trigonal In6N4PAs [P3m1] / OFR2 / ΔHf -0.05 eV per atom
ThCr2Si2-type BaRh2As2 [I4/mmm] / r2SCAN / ΔHf -0.94 eV per atom
Ti2WMoC4 [C2/m] / HSE06 / ΔHf -0.53 eV per atom
orthorhombic SrPd2In [Pmma] / SevenNet-l3i5 (machine-learned potential) (remark: doubtful: it relaxed to a cell whose proportions differ from the given one's by over 8%) / ΔHf -0.60 eV per atom
rhombohedral TlIF6 [R-3m] / MS2 / ΔHf -1.56 eV per atom
monoclinic ordered Ge0.3Si0.7 [Cm] / r²SCAN-L (remark: doubtful: it includes the strain energy of another functional's geometry) / ΔHf 0.01 eV per atom
orthorhombic TaMoCo3Al3 [Pmm2] / HSE06 (remark: doubtful: it includes the strain energy of another functional's geometry) / ΔHf -0.19 eV per atom
trigonal Lu3PBi2 [P-3m1] / MS0 (remark: doubtful: it includes the strain energy of another functional's geometry) / ΔHf -1.02 eV per atom
tetragonal Hg2Sn2S3Te [P4mm] / PBEsol+D3(BJ) (remark: doubtful: it includes the strain energy of another functional's geometry) / ΔHf -0.33 eV per atom
tetragonal Y2Pd2O5 [P42/m] / r2SCAN / ΔHf -2.42 eV per atom
hexagonal V2MoTiN4 [P-6m2] / PBEsol / ΔHf -1.17 eV per atom
tetragonal SrIn4Ge3 [P4/mmm] / HSE06 (remark: doubtful: it includes the strain energy of another functional's geometry) / ΔHf -0.08 eV per atom
rhombohedral NbCo3 [R-3m] / PBEsol / ΔHf -0.23 eV per atom; vs observed: NbCo3 (phase not stated): formation enthalpy = -14.1 kcal/mol (298 K)
LaCu6As2 [P4/mmm] / mBEEF (remark: doubtful: it includes the strain energy of another functional's geometry) / ΔHf -0.39 eV per atom
orthorhombic Ir4AgCu [Amm2] / vdW-DF-C09 (remark: doubtful: it includes the strain energy of another functional's geometry) / ΔHf 0.35 eV per atom
triclinic NiGeO2 [P1] / PBEsol / ΔHf -1.02 eV per atom